First-principles data

hexagonal TaNbMo4P6 (P-6m2) by HSE06 hybrid DFT → density of states within about 0.4 eV of the Fermi level 0.363 states/eV per atom
trigonal Mg3Pt2PdGa3 (P31m), neutral gallium vacancy, calculated in a cell of 27 atoms by GGA-PBEsol → density of states within about 0.4 eV of the Fermi level 0.343 states/eV per atom
tetragonal Cr2B, molybdenum-on-chromium substitution, substituted fraction x = 1/16 by DFT-LDA → density of states within about 0.4 eV of the Fermi level 0.832 states/eV per atom
trigonal La3RhIn3Si2 (P31m), tin-on-indium substitution, substituted fraction x = 1/9 by r2SCAN meta-GGA → density of states within about 0.4 eV of the Fermi level 0.430 states/eV per atom
rhombohedral Hf2Cr3Mn (R-3m) by r2SCAN meta-GGA → density of states within about 0.4 eV of the Fermi level 0.707 states/eV per atom
1T-ZrTe2 (P-3m1) by r2SCAN+D3(BJ) → density of states within about 0.4 eV of the Fermi level 0.247 states/eV per atom
triclinic Pd5Bi2 (P-1), neutral native palladium interstitial, calculated in a cell of 28 atoms by HSE06 hybrid DFT → density of states within about 0.4 eV of the Fermi level 0.380 states/eV per atom
tetragonal BaNbNiAs2 (I-4m2), neutral barium vacancy, calculated in a cell of 25 atoms by HSE06 hybrid DFT → density of states within about 0.4 eV of the Fermi level 0.420 states/eV per atom
Y8GeAs3Te4 (R-3m) by SOGGA11 → density of states within about 0.4 eV of the Fermi level 0.328 states/eV per atom
shandite-type Pd3Pb2Se2 by HSE06 hybrid DFT → density of states within about 0.4 eV of the Fermi level 0.274 states/eV per atom
rutile VO2, silicon-on-oxygen substitution, 6.25% Si doping by TM (remark: doubtful: the cell's symmetry or starting geometry may have kept it from a lower structure) → density of states within about 0.4 eV of the Fermi level 0.470 states/eV per atom, spin polarisation near the Fermi level 53.39 %, net spin moment of the cell 7.054 μB, largest spin moment on one atom 1.389 μB
tetragonal CuAl7 (P4/mmm) by SG4 (remark: doubtful) → density of states within about 0.4 eV of the Fermi level 0.353 states/eV per atom
cubic MgScRhPt (F-43m) by rev-vdW-DF2 (remark: doubtful) → density of states within about 0.4 eV of the Fermi level 0.399 states/eV per atom
tetragonal Ta4NiP (P4/mcc) by DFT-LDA → density of states within about 0.4 eV of the Fermi level 0.738 states/eV per atom
cubic TmPtSb (F-43m), zirconium-on-thulium substitution, substituted fraction x = 1/8 by HSE06 hybrid DFT (remark: doubtful: the cells may be in different spin or electronic states, so their differences needn't come from the stated change) → density of states within about 0.4 eV of the Fermi level 0.283 states/eV per atom, spin polarisation near the Fermi level -87.71 %, net spin moment of the cell 13 μB, largest spin moment on one atom 2.007 μB
monoclinic VSn3SSe7 (Cm) by rVV10 → density of states within about 0.4 eV of the Fermi level 0.427 states/eV per atom, spin polarisation near the Fermi level 32.56 %, largest spin moment on one atom 0.888 μB
tetragonal LaPd2Al2 (P4/nmm) by mBEEF → density of states within about 0.4 eV of the Fermi level 0.691 states/eV per atom
orthorhombic Pt7Cu5 (Pmm2) by MS-PBEl → density of states within about 0.4 eV of the Fermi level 0.749 states/eV per atom
orthorhombic Ti2WPd3Ge3 (Amm2), neutral palladium vacancy (site 1 of 2), calculated in a cell of 36 atoms by HSE06 hybrid DFT → density of states within about 0.4 eV of the Fermi level 0.472 states/eV per atom
tetragonal Rh2Ni2AsP (P4mm) by r2SCAN meta-GGA → density of states within about 0.4 eV of the Fermi level 0.207 states/eV per atom
monoclinic Mg5Ag6Al (C2/m) by GGA-PBEsol → density of states within about 0.4 eV of the Fermi level 0.267 states/eV per atom
tetragonal Co4Pt3Pd (P4/mmm), iron-on-platinum substitution (site 2 of 2), 16.7% Fe doping by GGA-PBEsol → density of states within about 0.4 eV of the Fermi level 1.147 states/eV per atom, spin polarisation near the Fermi level -56.36 %, net spin moment of the cell 19.45 μB, largest spin moment on one atom 2.785 μB
tetragonal FePd9Ag2 (P4/mmm) by GGA-PBEsol → density of states within about 0.4 eV of the Fermi level 0.959 states/eV per atom, spin polarisation near the Fermi level -18.87 %, largest spin moment on one atom 3.319 μB
monoclinic YCu2O4 (C2/c), arsenic-on-oxygen substitution, substituted fraction x = 1/16 by r2SCAN meta-GGA (remark: doubtful: the average over energy may be far from the value at the Fermi level itself, and can even change the other way) → density of states within about 0.4 eV of the Fermi level 0.154 states/eV per atom, spin polarisation near the Fermi level 18.61 %